* bare, unpassivated (-111) surface of the monoclinic polymorph of HfO2, O atom (in C11H10Co2O5; bonded to C, and to Hf of the surface; one of 2 alike) of the adsorbed product of the step CCTBA → CO* + C11H10Co2O5* (CCTBA dissociates at its Co-C bond), surface coverage 0.76 nm⁻²: HSE06 ΔSCF on r2SCAN+rVV10 geometries (remark: its lab check passed, but had no case like this; the product may have lower forms; less sure, as electrons probably drifted into a level that the hole pulls down) EB(O 1s) (adsorbate-free surface E_vac = 0, calibrated to one experimental line) 538.88 eV, XPS chemical shift of O 1s from the substrate component 3.39 eV
* added W atom in a-TiO2, cell average, taking the minimum-energy configuration from each cell: r²SCAN (remark: not checked against measurements; a learned potential made the glass; charge or spin leaves the guest in some cells; a charge between them is left out, as it didn't stay on the guest) (6+/4+) thermodynamic transition level above the valence band edge 2.49 eV
* clean Si(001)-(2×1) surface, band of the Si-O stretch of OH bonded to Si (mixed with the motion of the slab's own bonds; bend of OH bonded to Si; one mode per cell) at the reacting site after the step H2O(g) → OH* + H* (at the two atoms of one dimer (bare Si and bare Ge)), 2.4 nm² supercell: r2SCAN+rVV10 (remark: the product may have lower forms) bond length averaged over the stretching bonds 1.654 Å, k∥ (Cartesian, interatomic, along the bond) 25.0 eV/Å², weight of the assigned motion in the band 57 %
* Al(N,N'-dimethylacetamidinate)(C2H5)2 fragment on Al/Sc-terminated Al3Sc(111), Me-amd: N,N'-dimethylacetamidinate: rev-vdW-DF2 (remark: this method missed its lab check on binding energies) ΔG_ads (harmonic approximation, 200 °C, 10 Pa) 0.21 eV